First-principles data

According to harmonic transition-state theory on RPBE//rev-vdW-DF2, the reaction cyclo[C(CCH3)CHCH(O)CHCH]* → cyclo[C(CCH2)CHCH(O)CHCH]* + H* on Ru(10-11) has a log10 of the forward rate coefficient in s⁻¹ at 200 °C of 8.2, a log10 of the forward rate coefficient in s⁻¹ at 300 °C of 9.0, a log10 of the forward rate coefficient in s⁻¹ at 400 °C of 9.5 and a log10 of the reverse rate constant in s⁻¹ at 300 °C, per site at unit coverages of 7.3. According to r2SCAN+rVV10, the reaction As (adatom) + Si (top layer) → As (top layer) + Si (adatom) (incorporation of an adatom) on clean Si(001)-(2×1) under −3.0% biaxial strain (2.22 nm² cell) has an average bond length between the As adatom and the host atoms of 2.39 Å and an average bond length between As in the topmost layer and the host atoms of 2.40 Å. At the optB88-vdW//rev-vdW-DF2 level, Ni(dmap) adsorbed on Ni/Si-terminated NiSi(111) (dmap: 1-dimethylamino-2-propoxide) (remark: the same calculation in rev-vdW-DF2 missed its lab check) shows an energy of formation from Ni(s), CH4(g), H2O(g), NH3(g) and H2(g) of 1.40 eV. At the r2SCAN level, an O atom (bonded to 4 In at 2.11 to 2.29 Å) in In-Ga-Zn oxide (amorphous, 4:2:3 metal atomic ratio) (defect-free, quenched sample 5) (remark: such values missed their lab check; a learned potential made the glass) shows a ¹⁷O quadrupolar coupling constant C_Q of -2.17 MHz and an EFG asymmetry parameter η of 0.52. At the r2SCAN level, Si substituting for Mo at the coincidence interface of tetragonal MoSi2(110) with Ti(0001) (one antisite atom per 0.71 nm², matched at 4:9 surface cells, rotated by 0.1°, Ti strained by 2.8% and 2.5%) (remark: not checked against measurements; an idealized interface, with no sites tried inside the Ti; a lower, rearranged form isn't counted; the conductor would break within itself first) shows a free-surface segregation energy of an antisite atom in MoSi2, segregated to the MoSi2 fracture surface (negative if bound) of -4.68 eV. According to transition-state theory on optB88-vdW//r2SCAN+rVV10, the reaction HfCl4 → HfCl3* + Cl* on H-covered Co(0001) (1 ML, fcc sites) (0.84 nm² cell, gas at 10 Pa) (remark: r2SCAN+rVV10 missed its lab check on sticking probabilities; a higher saddle may lie on the way; another reaction may be faster) has an Arrhenius activation energy of the reaction from the adsorbed state at 250 °C of 0.99 eV, a log10[k(250 °C)/s⁻¹] for the adsorbed precursor state reacting of 1.9, a log10 of the back-reaction rate constant in s⁻¹ at 250 °C of 11.9 and a log10(r_fwd / s⁻¹) per site at 250 °C, reverse reaction neglected of -5.8. At the r2SCAN+rVV10 level, Gd-doped tetragonal (P42/nmc) ZrO2 with Gd on 6.25% of cation sites and compensating vacancies on 1.56% of O sites (clamped to the polar phase's (111) plane at +1% biaxial strain, in its own lowest orientation, one quasi-random Zr30Gd2O63 cell) shows a cell volume divided by the number of cation sites of 34.25 Å³ and a mean biaxial stress (tension positive) of 2.5 GPa. At the r2SCAN+rVV10 level, the band of the bend of OH bonded to two Hf (mixed with the Hf-O stretch of OH bonded to two Hf; the 4th highest in wavenumber of 5 such; one mode per cell) at the reacting site before the step O-H* + O-HfCl3* → (O)2HfCl2* + HCl (earlier: HfCl4 binds at O-H and loses Cl as HCl) on hydroxylated m-HfO2(-111) with 2.3 terminal and 2.3 bridging OH groups per nm² (1.3 nm² cell) (remark: not checked against measurements; less sure, as it couples to atoms that were held) shows an IR intensity per cell with the field normal to the surface of 0.2 km/mol. At the ωB97M-V//r2SCAN+rVV10 level, the reaction Sn* + F* + H2(g) → SnH* + HF(g) at a top Sn atom (originally bonded to 5 O and 1 F) on fluorinated rutile SnO2(110), with 9.3 F per nm² (1.29 nm² cell) (remark: not checked against measurements; a state may be metastable; sensitive to the slab's thickness) shows a reaction energy ΔE for taking up the ligand of 0.33 eV. At the rev-vdW-DF2 level, an adlayer of SiH on Mo(321) (1.11 nm² cell) shows a work function at an adsorbate density of 11.7 nm⁻² of 4.56 eV, a mean net charge per adsorbate from Bader analysis, coverage 11.7 per nm² of -0.16 e, a work function at an adsorbate density of 12.6 nm⁻² of 4.42 eV and a mean net charge per adsorbate from Bader analysis, coverage 12.6 per nm² of -0.14 e. According to ωB97X-D3(BJ), the reactant complex of the gas-phase reaction Si(CH3)3(N(CH3)2) + Si(OOH)(OSiH3)3 → Si(CH3)3(OOSi(OSiH3)3) + HN(CH3)2 (singlet; second reactant: a molecular model of a hydroperoxide; surface modeled: silica) has a r_Si–N (bond cleaved in the reaction) of 1.77 Å, a Mayer bond index of the Si-N bond that the reaction cleaves of 0.90, a r_H–O (bond cleaved in the reaction) of 1.01 Å, a Mayer bond index of the H-O bond that the reaction cleaves of 0.88, a separation of the silicon and oxygen atoms between which the reaction forms a bond of 3.71 Å and a MBO of the Si–O bond that forms in the reaction of 0.00. At the PBE0-D3(BJ)//ωB97X-D3(BJ) level, the gas-phase dissociative ionization e⁻ + ZrCpBr3 → ZrBr3⁺ + Cp + 2 e⁻ (remark: not checked against measurements) shows a minimum energy thermochemically required for the reaction at 0 K of 11.83 eV. According to transition-state theory on r2SCAN+rVV10, the reaction SiMe2(NMe2)2 → SiMe2(NMe2)* + NMe2* (SiMe2(NMe2)2 = bis(dimethylamino)dimethylsilane) on clean Pt(111) (1.07 nm² cell, gas at 10 Pa) (remark: this method missed its lab check on sticking probabilities; its electronic state is in doubt; the product can fall back, so it assumes a further step that takes 1 s; with estimated vibrations) has a log10 of the site-normalized net reaction rate in s⁻¹ at 150 °C, with competing channels neglected of 1.0, a log10 of the site-normalized net reaction rate in s⁻¹ at 250 °C, with competing channels neglected of 3.1, a log10 of the site-normalized net reaction rate in s⁻¹ at 350 °C, with competing channels neglected of 3.5 and a log10 of the site-normalized net reaction rate in s⁻¹ at 450 °C, with competing channels neglected of 0.9. According to transition-state theory on RPBE//r2SCAN+rVV10, the etch step (*O)2SiF2 + H2O(g) → (*O)SiF2(OH) + *OH (H2O breaking the Si-O back bond) on a-SiO2 with 4.1 F atoms/nm² (at the Si that starts bonded to F at 1.56, F at 1.58, O at 1.60 and O at 1.61 Å, whose 1.61 Å bond breaks, 1.45 nm² cell) (remark: r2SCAN+rVV10 missed its lab check on barriers; one patch of a glass that a learned potential made; one site of one small amorphous model; the surface is metastable, as it has a lower form) has a log10(r/s⁻¹) for barrier crossing per vacant site from the gas at 1 Torr and 25 °C of -17.6, a log10(r/s⁻¹) for barrier crossing per vacant site from the gas at 1 Torr and 250 °C of -9.1 and a log10(r/s⁻¹) for barrier crossing per vacant site from the gas at 1 Torr and 600 °C of -4.4. At the ωB97M-V/C-PCM//B3LYP-D4 with no outer waters and a literature proton hydration energy level, the aqueous equilibrium [Si(C6H5O2)2(OH)2] ⇌ [Si(C6H4O2)2(OH)]⁻ + H2O + H⁺ (ligand, in any protonation state: catecholate) (remark: the same calculation in ωB97M-V/SMD missed its lab check) shows a pK_a at 25 °C of -4.0. At the transition-state theory on HSE06-D3(BJ)//r2SCAN+rVV10 level, the reaction Hf(OiPr)4 → Hf(OiPr)3* + OiPr* (Hf(OiPr)4 = tetraisopropoxohafnium) on wz-CoO(0001) with 5.7 bridging OH nm⁻², as a model of the native oxide on cobalt (1.40 nm² cell, gas at 10 Pa) (remark: r2SCAN+rVV10 missed its lab check on sticking probabilities; includes a rearrangement of the surface; the saddle may be that of another motion; with estimated vibrations) shows a log10[k(250 °C)/s⁻¹] for the adsorbed precursor state reacting of 3.1.